Relaxed structures from a DFT study of HCOOH adsorbed on Mo(110) precovered with 2.3 (EtCp) per nm²

They can include metastable forms and reference structures, such as a clean host or a free molecule. Learned potentials proposed many of the starting structures, and made any amorphous part.

A slab (C29H38Mo100O2), relaxed in rev-vdW-DF2 with the first 50 atoms held:
169
Lattice="13.6343 0 0 -4.5448 12.8545 0 0 0 25" pbc="T T F"
Mo 0 0 6
Mo 2.727 0 6
Mo 5.454 0 6
Mo 8.181 0 6
Mo 10.907 0 6
Mo -0.909 2.571 6
Mo 1.818 2.571 6
Mo 4.545 2.571 6
Mo 7.272 2.571 6
Mo 9.998 2.571 6
Mo -1.818 5.142 6
Mo 0.909 5.142 6
Mo 3.636 5.142 6
Mo 6.363 5.142 6
Mo 9.089 5.142 6
Mo -2.727 7.713 6
Mo 0 7.713 6
Mo 2.727 7.713 6
Mo 5.454 7.713 6
Mo 8.181 7.713 6
Mo -3.636 10.284 6
Mo -0.909 10.284 6
Mo 1.818 10.284 6
Mo 4.545 10.284 6
Mo 7.272 10.284 6
Mo 0.909 1.286 8.226
Mo 3.636 1.286 8.226
Mo 6.363 1.286 8.226
Mo 9.089 1.286 8.226
Mo 11.816 1.286 8.226
Mo 0 3.856 8.226
Mo 2.727 3.856 8.226
Mo 5.454 3.856 8.226
Mo 8.181 3.856 8.226
Mo 10.907 3.856 8.226
Mo -0.909 6.427 8.226
Mo 1.818 6.427 8.226
Mo 4.545 6.427 8.226
Mo 7.272 6.427 8.226
Mo 9.999 6.427 8.226
Mo -1.818 8.998 8.226
Mo 0.909 8.998 8.226
Mo 3.636 8.998 8.226
Mo 6.363 8.998 8.226
Mo 9.089 8.998 8.226
Mo -2.727 11.569 8.226
Mo 0 11.569 8.226
Mo 2.727 11.569 8.226
Mo 5.454 11.569 8.226
Mo 8.181 11.569 8.226
Mo 13.624 0.015 10.446
Mo -0.899 2.556 10.418
Mo 1.816 2.577 10.44
Mo 4.532 2.555 10.436
Mo 7.265 2.554 10.438
Mo 0.929 5.129 10.434
Mo 9.098 5.149 10.43
Mo 5.459 7.698 10.421
Mo 10.888 7.716 10.448
Mo -3.629 10.311 10.431
Mo -0.903 10.26 10.435
Mo 0.909 12.843 10.404
Mo 10 2.567 10.491
Mo -1.788 5.13 10.467
Mo 3.642 5.139 10.486
Mo 6.385 5.133 10.477
Mo 0.002 7.686 10.463
Mo 2.719 7.72 10.484
Mo 8.167 7.722 10.469
Mo 1.812 10.296 10.461
Mo 4.569 10.271 10.466
Mo 7.298 10.292 10.456
Mo 3.638 12.834 10.45
Mo 6.345 12.85 10.471
Mo -1.817 12.85 10.477
Mo 3.617 1.34 12.574
Mo 6.38 1.295 12.565
Mo 2.794 3.852 12.61
Mo 10.894 3.877 12.557
Mo -0.886 6.396 12.581
Mo 4.595 6.429 12.602
Mo 10.058 6.418 12.552
Mo 7.339 6.473 12.585
Mo -1.769 9.041 12.626
Mo 3.645 8.991 12.585
Mo -2.695 11.549 12.565
Mo 2.759 11.521 12.574
Mo 8.167 11.488 12.615
Mo 5.453 11.595 12.624
Mo 9.037 1.246 12.711
Mo 0.936 1.28 12.658
Mo 11.85 1.288 12.706
Mo 0.004 3.828 12.692
Mo 5.532 3.79 12.69
Mo 1.813 6.386 12.746
Mo 0.927 8.998 12.743
Mo 6.31 8.982 12.683
Mo 9.176 8.998 12.744
Mo 0.024 11.636 12.677
Mo 8.244 3.895 12.754
C 11.93 2.995 14.538
C 2.873 5.434 14.5
C 6.942 10.508 14.503
C -1.285 10.585 14.508
C 7.419 1.501 14.616
C 6.205 2.393 14.609
C 7.576 8.238 14.559
C 8.47 10.421 14.633
C 1.071 10.646 14.641
C 8.595 2.407 14.724
C 0.551 2.46 14.726
C 6.707 3.786 14.712
C -0.758 9.168 14.66
C -0.236 1.214 14.761
C 11.976 1.545 14.837
C -0.37 3.611 14.816
H 11.041 3.577 14.849
O 4.243 5.969 14.786
O 1.967 6.367 14.812
C 8.824 8.995 14.84
C 6.407 9.136 14.786
C -0.129 11.51 14.783
H -0.444 6.435 14.922
H 7.498 7.199 14.934
C 0.699 9.245 14.869
C 8.151 3.786 14.951
H -2.224 10.845 15.026
H 2.034 11.024 15.02
H 6.413 11.331 15.021
H 3.288 1.252 15.112
H 2.802 4.472 15.065
H 3.555 9.036 15.096
H 0.155 0.304 15.217
H 7.391 0.596 15.233
H 5.34 2.098 15.206
H 9.513 2.067 15.214
H 1.525 2.516 15.212
H 6.096 4.58 15.16
H -1.332 8.42 15.216
H 9.014 11.153 15.241
H 4.068 6.797 15.286
H 11.285 1.015 15.497
H 1.253 8.55 15.503
H -2.006 5.804 15.555
H 9.541 8.672 15.601
C -0.933 5.909 15.772
H 4.172 10.554 15.787
H 9.854 4.739 15.87
H 8.392 5.71 15.871
C 4.138 9.465 15.942
H 2.282 0.117 16.031
H 5.371 0.106 16.016
C 3.27 0.602 16.012
C -0.238 4.573 15.977
C 8.763 4.68 16.002
C 5.538 8.871 15.994
C -0.145 12.441 15.975
H 5.493 7.777 16.148
H 0.828 4.758 16.178
H -0.818 6.568 16.648
H 3.344 1.251 16.899
H -0.648 4.077 16.883
H 3.571 9.263 16.866
H 6.063 9.26 16.891
H -0.191 11.819 16.894
C 8.444 4.194 17.424
H 8.841 3.18 17.59
H 7.357 4.161 17.592
H 8.888 4.861 18.178

A slab (C29H38Mo100O2), relaxed in rev-vdW-DF2 with the first 50 atoms held:
169
Lattice="13.6343 0 0 -4.5448 12.8545 0 0 0 25" pbc="T T F"
Mo 0 0 6
Mo 2.727 0 6
Mo 5.454 0 6
Mo 8.181 0 6
Mo 10.907 0 6
Mo -0.909 2.571 6
Mo 1.818 2.571 6
Mo 4.545 2.571 6
Mo 7.272 2.571 6
Mo 9.998 2.571 6
Mo -1.818 5.142 6
Mo 0.909 5.142 6
Mo 3.636 5.142 6
Mo 6.363 5.142 6
Mo 9.089 5.142 6
Mo -2.727 7.713 6
Mo 0 7.713 6
Mo 2.727 7.713 6
Mo 5.454 7.713 6
Mo 8.181 7.713 6
Mo -3.636 10.284 6
Mo -0.909 10.284 6
Mo 1.818 10.284 6
Mo 4.545 10.284 6
Mo 7.272 10.284 6
Mo 0.909 1.286 8.226
Mo 3.636 1.286 8.226
Mo 6.363 1.286 8.226
Mo 9.089 1.286 8.226
Mo 11.816 1.286 8.226
Mo 0 3.856 8.226
Mo 2.727 3.856 8.226
Mo 5.454 3.856 8.226
Mo 8.181 3.856 8.226
Mo 10.907 3.856 8.226
Mo -0.909 6.427 8.226
Mo 1.818 6.427 8.226
Mo 4.545 6.427 8.226
Mo 7.272 6.427 8.226
Mo 9.999 6.427 8.226
Mo -1.818 8.998 8.226
Mo 0.909 8.998 8.226
Mo 3.636 8.998 8.226
Mo 6.363 8.998 8.226
Mo 9.089 8.998 8.226
Mo -2.727 11.569 8.226
Mo 0 11.569 8.226
Mo 2.727 11.569 8.226
Mo 5.454 11.569 8.226
Mo 8.181 11.569 8.226
Mo 5.446 0.002 10.395
Mo 1.813 2.591 10.434
Mo 7.253 2.56 10.445
Mo 0.926 5.127 10.421
Mo 9.091 5.149 10.439
Mo 10.907 7.699 10.426
Mo 4.561 10.295 10.425
Mo 7.264 10.299 10.411
Mo -4.538 12.835 10.441
Mo 2.733 0.018 10.454
Mo 10.908 0.02 10.477
Mo -0.899 2.544 10.467
Mo 4.537 2.578 10.453
Mo 9.982 2.589 10.47
Mo -1.789 5.117 10.478
Mo 6.359 5.147 10.491
Mo 3.654 5.152 10.479
Mo -0.015 7.718 10.477
Mo 2.708 7.732 10.48
Mo 5.419 7.72 10.453
Mo 8.151 7.721 10.464
Mo -3.633 10.28 10.478
Mo -0.896 10.29 10.452
Mo 1.817 10.296 10.454
Mo 3.636 12.851 10.454
Mo 9.11 8.954 12.544
Mo 2.752 11.559 12.533
Mo 0.902 1.218 12.636
Mo 3.622 1.305 12.56
Mo 6.346 1.337 12.589
Mo 11.798 1.347 12.587
Mo 2.702 3.785 12.649
Mo 10.912 3.874 12.567
Mo -0.929 6.401 12.562
Mo 1.705 6.372 12.573
Mo 9.977 6.433 12.553
Mo 7.23 6.472 12.566
Mo 3.625 9.041 12.591
Mo -0.005 11.544 12.601
Mo 9.02 1.301 12.711
Mo 5.444 3.852 12.715
Mo 8.198 3.899 12.722
Mo 4.543 6.469 12.651
Mo -1.815 8.935 12.736
Mo 6.385 9.051 12.669
Mo -2.673 11.525 12.68
Mo 8.153 11.546 12.682
Mo 5.424 11.612 12.665
Mo 0.017 3.859 12.785
Mo 0.961 9.043 12.815
O 3.765 7.868 14.309
C 2.392 8.086 14.526
C 7.995 9.814 14.52
C 7.427 1.561 14.63
C -0.177 2.033 14.641
C 2.17 2.198 14.555
C 6.215 2.466 14.63
C -1.11 11.331 14.638
C 8.606 2.458 14.741
C 1.582 3.597 14.651
C 6.74 3.854 14.746
C -2.286 10.426 14.736
C 0.111 10.442 14.667
C 1.059 1.252 14.771
O 1.802 6.758 14.793
C -0.404 9.049 14.784
C 6.661 9.216 14.808
H 8.879 9.212 14.812
C 5.764 10.378 14.784
C 7.977 11.267 14.816
C 6.555 11.607 14.81
C 0.109 3.475 14.883
C 8.181 3.834 14.946
H 12.495 1.619 14.997
C -1.846 9.054 14.954
H 3.121 1.976 15.063
H 7.387 0.651 15.239
H 9.555 2.127 15.18
H 6.147 4.665 15.186
H 2.501 6.229 15.241
H 4.757 10.325 15.201
H -3.226 10.762 15.181
H -1.09 12.243 15.246
H 5.37 2.168 15.259
H 2.1 4.337 15.272
H 0.139 8.254 15.296
H 0.947 10.759 15.3
H 6.181 12.529 15.259
H 1.149 0.363 15.398
H 7.178 7.257 15.481
H 2.271 8.68 15.455
H 8.678 11.763 15.493
H 10.008 4.752 15.567
H 8.63 5.838 15.56
H 10.063 7.909 15.597
H -2.038 7.065 15.694
C 8.933 4.809 15.815
H 5.499 7.713 15.797
C 6.531 8.093 15.811
H 11.968 4.116 15.879
H -0.357 5.299 15.906
C -2.511 8.049 15.865
C -0.575 4.221 16.005
C 6.928 8.514 17.233
C 8.721 4.554 17.313
C -2.395 8.441 17.345
H 7.97 8.869 17.269
C -0.163 3.724 17.398
H -0.403 2.657 17.523
H -2.893 9.403 17.54
H 9.05 3.541 17.593
H 0.92 3.843 17.557
H 7.658 4.649 17.583
H -1.34 8.543 17.643
H 6.284 9.331 17.594
H 9.291 5.277 17.918
H 6.834 7.671 17.936
H 10.773 7.681 17.991
H -0.685 4.286 18.188

A slab (C29H38Mo100O2), relaxed in rev-vdW-DF2 with the first 50 atoms held:
169
Lattice="13.6343 0 0 -4.5448 12.8545 0 0 0 25" pbc="T T F"
Mo 0 0 6
Mo 2.727 0 6
Mo 5.454 0 6
Mo 8.181 0 6
Mo 10.907 0 6
Mo -0.909 2.571 6
Mo 1.818 2.571 6
Mo 4.545 2.571 6
Mo 7.272 2.571 6
Mo 9.998 2.571 6
Mo -1.818 5.142 6
Mo 0.909 5.142 6
Mo 3.636 5.142 6
Mo 6.363 5.142 6
Mo 9.089 5.142 6
Mo -2.727 7.713 6
Mo 0 7.713 6
Mo 2.727 7.713 6
Mo 5.454 7.713 6
Mo 8.181 7.713 6
Mo -3.636 10.284 6
Mo -0.909 10.284 6
Mo 1.818 10.284 6
Mo 4.545 10.284 6
Mo 7.272 10.284 6
Mo 0.909 1.286 8.226
Mo 3.636 1.286 8.226
Mo 6.363 1.286 8.226
Mo 9.089 1.286 8.226
Mo 11.816 1.286 8.226
Mo 0 3.856 8.226
Mo 2.727 3.856 8.226
Mo 5.454 3.856 8.226
Mo 8.181 3.856 8.226
Mo 10.907 3.856 8.226
Mo -0.909 6.427 8.226
Mo 1.818 6.427 8.226
Mo 4.545 6.427 8.226
Mo 7.272 6.427 8.226
Mo 9.999 6.427 8.226
Mo -1.818 8.998 8.226
Mo 0.909 8.998 8.226
Mo 3.636 8.998 8.226
Mo 6.363 8.998 8.226
Mo 9.089 8.998 8.226
Mo -2.727 11.569 8.226
Mo 0 11.569 8.226
Mo 2.727 11.569 8.226
Mo 5.454 11.569 8.226
Mo 8.181 11.569 8.226
Mo 2.707 0.001 10.447
Mo 10.915 0 10.416
Mo 4.548 2.546 10.442
Mo -0.892 2.592 10.447
Mo 1.831 2.582 10.449
Mo 6.373 5.133 10.408
Mo 0.9 5.158 10.437
Mo 0.008 7.709 10.42
Mo 2.708 7.715 10.427
Mo 5.452 7.701 10.45
Mo -3.63 10.291 10.414
Mo 8.175 0.006 10.478
Mo 13.626 0.015 10.466
Mo 7.258 2.584 10.462
Mo 10.016 2.556 10.468
Mo 3.63 5.141 10.483
Mo 9.097 5.12 10.476
Mo 11.8 5.147 10.472
Mo 8.169 7.696 10.458
Mo 10.905 7.711 10.48
Mo -0.88 10.277 10.466
Mo 1.844 10.286 10.453
Mo 4.569 10.278 10.467
Mo 7.294 10.273 10.477
Mo 0.888 12.83 10.454
Mo 9.101 1.284 12.531
Mo 3.621 8.907 12.547
Mo -1.851 9.055 12.538
Mo -2.693 11.593 12.544
Mo 8.198 11.573 12.536
Mo -0.014 3.791 12.601
Mo 2.737 3.842 12.579
Mo 8.185 3.785 12.585
Mo 4.545 6.44 12.557
Mo 7.264 6.489 12.599
Mo 5.468 11.524 12.613
Mo 0.042 11.556 12.576
Mo 2.735 11.579 12.647
Mo 11.798 1.236 12.682
Mo 0.923 1.311 12.694
Mo 3.666 1.337 12.66
Mo 5.474 3.912 12.672
Mo 10.958 3.851 12.721
Mo 1.801 6.417 12.676
Mo 9.933 6.387 12.707
Mo -0.883 6.463 12.68
Mo 0.903 8.991 12.722
Mo 9.139 9.044 12.729
Mo 6.371 1.218 12.752
Mo 6.397 9.047 12.79
O 4.223 11.424 14.316
C 4.228 2.796 14.547
C -0.794 8.19 14.463
C 4.927 10.234 14.544
C 0.14 2.638 14.627
C 6.587 2.966 14.57
C -1.104 3.498 14.635
C 8.348 6.69 14.633
C -0.343 1.235 14.706
C 4.831 1.394 14.652
C 11.382 2.568 14.736
C 7.157 7.621 14.655
C 9.552 7.557 14.731
O 3.974 9.151 14.739
C 5.349 3.767 14.782
C 0.609 6.381 14.788
C -0.806 6.747 14.797
C 1.421 7.604 14.792
H -1.679 8.797 14.752
C 0.529 8.792 14.836
C 7.722 8.991 14.761
C 11.852 1.208 14.919
C 6.294 1.538 14.851
H 7.545 3.381 14.943
C 9.163 8.943 14.944
H 0.273 0.432 15.128
H 3.306 3.011 15.109
H 4.222 6.376 15.073
H 4.32 0.603 15.214
H 10.422 2.87 15.171
H 0.962 5.454 15.243
H 8.306 5.782 15.244
H 10.476 7.181 15.175
H 3.2 9.532 15.216
H 0.968 2.949 15.276
H -1.094 4.383 15.274
H 6.305 7.352 15.287
H 2.4 7.599 15.267
H 7.205 9.794 15.284
H -1.521 6.285 15.482
H 5.497 10.333 15.487
H 6.982 12.044 15.54
H 10.091 0.204 15.627
H 6.852 0.96 15.59
H -2.755 10.096 15.623
H 2.111 11.11 15.639
H -0.335 10.512 15.725
H 9.33 10.904 15.748
C 11.178 0.202 15.813
C 9.823 9.924 15.884
C 5.326 4.719 15.954
H 3.2 5.226 15.961
H 6.289 5.256 15.979
C 4.183 5.722 15.968
C 0.432 9.763 16.003
C 1.683 10.505 16.456
H 5.29 4.118 16.887
H 4.23 6.373 16.856
H 0.019 9.208 16.872
H 2.449 9.817 16.859
C 11.467 0.467 17.298
C 9.714 9.482 17.35
H 1.444 11.198 17.278
H 12.548 0.422 17.504
H 10.241 8.529 17.513
H 11.11 1.464 17.596
H 8.661 9.338 17.64
H 6.423 12.575 17.934
H -3.479 10.233 18.023

A slab (C29H38Mo100O2), relaxed in rev-vdW-DF2 with the first 50 atoms held:
169
Lattice="13.6343 0 0 -4.5448 12.8545 0 0 0 25" pbc="T T F"
Mo 0 0 6
Mo 2.727 0 6
Mo 5.454 0 6
Mo 8.181 0 6
Mo 10.907 0 6
Mo -0.909 2.571 6
Mo 1.818 2.571 6
Mo 4.545 2.571 6
Mo 7.272 2.571 6
Mo 9.998 2.571 6
Mo -1.818 5.142 6
Mo 0.909 5.142 6
Mo 3.636 5.142 6
Mo 6.363 5.142 6
Mo 9.089 5.142 6
Mo -2.727 7.713 6
Mo 0 7.713 6
Mo 2.727 7.713 6
Mo 5.454 7.713 6
Mo 8.181 7.713 6
Mo -3.636 10.284 6
Mo -0.909 10.284 6
Mo 1.818 10.284 6
Mo 4.545 10.284 6
Mo 7.272 10.284 6
Mo 0.909 1.286 8.226
Mo 3.636 1.286 8.226
Mo 6.363 1.286 8.226
Mo 9.089 1.286 8.226
Mo 11.816 1.286 8.226
Mo 0 3.856 8.226
Mo 2.727 3.856 8.226
Mo 5.454 3.856 8.226
Mo 8.181 3.856 8.226
Mo 10.907 3.856 8.226
Mo -0.909 6.427 8.226
Mo 1.818 6.427 8.226
Mo 4.545 6.427 8.226
Mo 7.272 6.427 8.226
Mo 9.999 6.427 8.226
Mo -1.818 8.998 8.226
Mo 0.909 8.998 8.226
Mo 3.636 8.998 8.226
Mo 6.363 8.998 8.226
Mo 9.089 8.998 8.226
Mo -2.727 11.569 8.226
Mo 0 11.569 8.226
Mo 2.727 11.569 8.226
Mo 5.454 11.569 8.226
Mo 8.181 11.569 8.226
Mo 5.466 0.014 10.433
Mo 13.607 0.01 10.441
Mo 1.829 2.572 10.445
Mo 7.271 2.575 10.375
Mo 9.079 5.13 10.441
Mo 3.62 5.158 10.427
Mo -2.721 7.725 10.445
Mo -0.92 10.278 10.447
Mo 7.246 10.29 10.436
Mo 6.371 12.836 10.434
Mo 8.209 0 10.455
Mo 10.013 2.548 10.476
Mo -0.905 2.584 10.485
Mo 4.531 2.59 10.454
Mo 0.915 5.119 10.462
Mo 6.342 5.157 10.451
Mo 11.801 5.155 10.464
Mo 0.02 7.697 10.472
Mo 2.742 7.703 10.454
Mo 5.454 7.723 10.464
Mo 8.189 7.714 10.464
Mo 1.809 10.278 10.461
Mo 4.528 10.284 10.472
Mo 9.986 10.288 10.453
Mo -1.819 12.848 10.479
Mo 9.104 1.287 12.532
Mo 5.463 3.843 12.52
Mo 6.345 1.288 12.584
Mo -0.053 3.863 12.59
Mo 8.161 3.897 12.583
Mo -0.876 6.43 12.553
Mo 0.921 8.948 12.554
Mo -1.843 9.01 12.561
Mo 3.597 9.014 12.646
Mo 6.384 9.062 12.595
Mo 9.063 9.053 12.551
Mo -2.77 11.557 12.583
Mo 8.203 11.619 12.616
Mo 0.946 1.315 12.668
Mo 3.696 1.272 12.686
Mo 2.743 3.884 12.693
Mo 10.819 3.886 12.707
Mo 1.806 6.425 12.708
Mo 4.535 6.419 12.685
Mo 7.279 6.425 12.68
Mo 10.015 6.472 12.717
Mo -0.028 11.523 12.702
Mo 2.675 11.637 12.663
Mo 5.41 11.567 12.732
Mo 11.774 1.285 12.791
C 5.405 9.985 14.501
C -4.149 12.607 14.54
C 6.513 0.129 14.608
C 5.271 0.993 14.621
C 9.224 4.162 14.622
C 4.329 4.569 14.586
C 8.012 5.061 14.612
C 7.967 12.656 14.615
C 4.118 0.051 14.707
C -0.298 1.999 14.672
C 10.404 5.061 14.734
C 8.533 6.45 14.72
C 1.484 11.58 14.699
C 0.875 1.131 14.785
H 5.182 3.913 14.842
C 4.43 6.024 14.825
O 4.169 9.236 14.847
O 5.225 11.305 14.766
C 12.097 1.207 14.899
C 2.955 4.114 14.869
C 2.147 5.329 14.94
C 9.973 6.436 14.936
C 3.041 6.471 14.865
C 0.046 11.545 14.914
H -3.614 11.787 15.047
H -0.256 3.026 15.062
H 0.013 4.95 15.15
H 6.232 9.528 15.102
H 7.404 11.879 15.145
H 3.176 0.345 15.171
H 7.367 0.438 15.221
H 9.175 3.256 15.234
H 11.347 4.731 15.187
H 7.164 4.768 15.239
H 7.94 7.264 15.153
H 2.078 10.786 15.164
H 5.28 1.865 15.283
H 2.752 7.438 15.271
H 5.204 6.485 15.444
H 3.652 9.863 15.397
H 1.692 1.37 15.469
H 2.734 3.219 15.455
H -1.863 7.438 15.533
H 10.319 8.434 15.619
H -0.221 9.533 15.588
H -1.702 10.483 15.565
C 0.841 5.44 15.698
H 0.55 6.505 15.729
C 10.703 7.417 15.818
C -0.627 10.538 15.812
H 10.241 0.965 15.941
C 11.193 1.508 16.072
H 10.956 2.584 16.077
H 1.108 3.791 17.115
C 0.926 4.876 17.122
C 10.562 7.076 17.309
C -0.442 10.866 17.301
C 11.832 1.128 17.416
H 12.052 0.051 17.457
H 10.97 6.076 17.524
H -0.879 11.846 17.545
H 12.777 1.672 17.571
H 9.505 7.08 17.617
H 0.625 10.898 17.569
H -0.015 5.056 17.665
H 1.744 5.35 17.685
H -2.532 7.805 17.932
H -0.93 10.109 17.934
H 11.16 1.369 18.254
